DFT results

Compound	Space group	Case	Method	Remark	Result
monoclinic hafnia	-	complex formed by tungsten replacing hafnium and zirconium replacing hafnium, charge 0, spin 1, about C1 symmetry, nucleus: Zr with 7 O at 2.04 to 2.27 Å, part of the defect, 3.91 Å from the atom with the most spin	HSE06 hybrid DFT	-	Voronoi spin population of the atom 0.013 electrons; s-orbital spin population in the atom's PAW sphere 0.001 electrons; d-projected spin magnetization within the atom's PAW sphere 0.010 electrons
zinc-blende indium phosphide	-	complex formed by carbon replacing phosphorus and cadmium replacing indium, charge -1, spin 1/2, about C3v symmetry, nucleus: Cd with 3 P at 2.56 Å and 1 C at 2.67 Å, part of the defect, 2.67 Å from the atom with the most spin	r2SCAN on HSE06 geometries	-	Voronoi spin population of the atom 0.052 electrons
cubic carbon (C)	#227	titanium substitutional, charge +1, spin 1/2, about C1 symmetry, nucleus: C with 4 C at 1.52 to 1.55 Å, 3.86 Å from the atom with the most spin, the lower in isotropic coupling's size of 2 such	r2SCAN on HSE06 geometries	-	Voronoi spin population of the atom 0.023 electrons
monoclinic ZrO2	P21/c	Si on Zr's site next to Si on Zr's site, charge +1, spin 1/2, about C1 symmetry, nucleus: Si with 4 O at 1.64 to 1.66 Å, part of the defect, 2.89 Å from the atom with the most spin	PBEsol on HSE06 geometries	-	Voronoi spin population of the atom -0.002 electrons
alpha-aluminum oxide	-	complex formed by hafnium replacing aluminum and silicon replacing aluminum, charge +1, spin 1/2, about C3 symmetry, nucleus: Hf with 6 O at 2.04 to 2.07 Å, part of the defect, 2.7 Å from the atom with the most spin	HSE06 hybrid DFT	this charge is never the stable one	Voronoi spin population of the atom 0.118 electrons; s-orbital spin population in the atom's PAW sphere 0.001 electrons; l = 1 component of the spin population in the atom's PAW sphere 0.002 electrons; d-projected spin magnetization within the atom's PAW sphere 0.099 electrons
hexagonal lanthana	-	complex formed by silicon replacing lanthanum and a lanthanum monovacancy, charge -1, spin 1/2, about C1 symmetry, nucleus: La with 7 O at 2.35 to 2.99 Å, 4.15 Å from the atom with the most spin	HSE06 hybrid DFT	this charge is never the stable one	Voronoi spin population of the atom 0.000 electrons; l = 1 component of the spin population in the atom's PAW sphere 0.001 electrons; d-projected spin magnetization within the atom's PAW sphere -0.001 electrons
diamond cubic Si	Fd-3m	Ge on Si's site next to interstitial Cu, charge 0, spin 1/2, about C2v symmetry, nucleus: Si with 4 Si at 2.35 to 2.39 Å and 1 Cu at 2.42 Å, 2.42 Å from the atom with the most spin, mean of 2 alike	HSE06 hybrid DFT	probably depends on the cell's size	Voronoi spin population of the atom 0.017 electrons; s-orbital spin population in the atom's PAW sphere 0.003 electrons; l = 1 component of the spin population in the atom's PAW sphere -0.001 electrons; d-projected spin magnetization within the atom's PAW sphere 0.004 electrons
bixbyite yttria	-	complex formed by fluorine replacing oxygen and hafnium replacing yttrium, charge -1, spin 1/2, on the Y site with 6 O at a mean 2.28 Å, about C1 symmetry, nucleus: Y with 6 O at 2.24 to 2.39 Å, 3.77 Å from the atom with the most spin	r2SCAN on HSE06 geometries	-	Voronoi spin population of the atom 0.144 electrons
3C-silicon carbide	#216	manganese replacing silicon, 3C polytype, charge -2, spin 5/2, about Td symmetry, nucleus: C with 4 Si at 1.88 to 1.89 Å, 5.66 Å from the atom with the most spin, mean of 4 alike	r2SCAN on HSE06 geometries	-	Voronoi spin population of the atom 0.002 electrons
ZrSiO4	I41/amd	F on O's site next to a vacancy of Si, charge 0, spin 1/2, about Cs symmetry, nucleus: Si with 4 O at 1.62 to 1.64 Å, 3.38 Å from the atom with the most spin	r2SCAN on HSE06 geometries	-	Voronoi spin population of the atom 0.000 electrons
HZO (HfZrO₄)	#7	complex formed by fluorine replacing oxygen and lanthanum replacing hafnium, polar orthorhombic phase, Hf and Zr in alternate (001) planes, charge -1, spin 1/2, on the O site with 1 Hf and 2 Zr at a mean 2.11 Å, about C1 symmetry, nucleus: F with 2 Zr at 2.16 to 2.19 Å and 1 La at 2.44 Å, part of the defect, 2.16 Å from the atom with the most spin	HSE06 hybrid DFT	-	Voronoi spin population of the atom 0.014 electrons; l = 1 component of the spin population in the atom's PAW sphere 0.001 electrons
beta-gallium(III) oxide	-	complex formed by iron replacing gallium and lithium replacing gallium, charge -1, spin 2, on the Ga site with 4 O at a mean 1.84 Å and the Ga site with 6 O at a mean 2.00 Å, about C1 symmetry, nucleus: Fe with 6 O at 1.70 to 2.12 Å, part of the defect and with the most spin	PBEsol on HSE06 geometries	-	Voronoi spin population of the atom 3.117 electrons
zinc-blende gallium arsenide	#216	tungsten replacing gallium, charge 0, spin 1/2, about D2d symmetry, nucleus: W with 4 As at 2.45 Å, part of the defect and with the most spin	PBEsol on HSE06 geometries	the ground state is unsure	Voronoi spin population of the atom 0.712 electrons
alpha-quartz SiO2	P3221	As on Si's site next to Sn on Si's site, charge 0, spin 1/2, about C1 symmetry, nucleus: Sn with 4 O at 1.90 to 1.93 Å, part of the defect, 3.25 Å from the atom with the most spin	PBEsol on HSE06 geometries	this charge is never the stable one	Voronoi spin population of the atom 0.003 electrons
hafnon (hafnium silicate)	-	cobalt replacing hafnium, charge -1, spin 2, about C2v symmetry, nucleus: Co with 6 O at 2.03 to 2.12 Å, part of the defect and with the most spin	DD-PBE0 on HSE06 geometries	-	Voronoi spin population of the atom 3.291 electrons
zinc-blende SiGe	-	mercury replacing silicon, an ordered alloy, charge -1, spin 1/2, about Cs symmetry, nucleus: Ge with 4 Si at 2.40 to 2.41 Å, 3.82 Å from the atom with the most spin, mean of 2 alike	DD-PBE0 on HSE06 geometries	sensitive to the k-mesh	Voronoi spin population of the atom 0.031 electrons
antiferrodistortive STO	-	gold replacing titanium, charge 0, spin 1/2, about C1 symmetry, nucleus: Au with 6 O at 1.98 to 2.15 Å, part of the defect and with the most spin	r2SCAN on HSE06 geometries	this charge is never the stable one; some of the distortion may be the host's own	Voronoi spin population of the atom 0.411 electrons
w-aluminum nitride	-	complex formed by carbon replacing nitrogen and yttrium replacing aluminum, charge 0, spin 1/2, about C3v symmetry, nucleus: Y with 4 N at 2.16 to 2.98 Å and 1 C at 2.22 Å, part of the defect, 2.22 Å from the atom with the most spin	PBEsol on HSE06 geometries	-	Voronoi spin population of the atom 0.102 electrons
wurtzite gallium nitride	#186	interstitial platinum atom, charge +1, spin 1/2, about C1 symmetry, nucleus: Ga with 4 N at 1.89 to 2.10 Å and 1 Pt at 2.45 Å, 2.45 Å from the atom with the most spin	PBEsol on HSE06 geometries	-	Voronoi spin population of the atom 0.007 electrons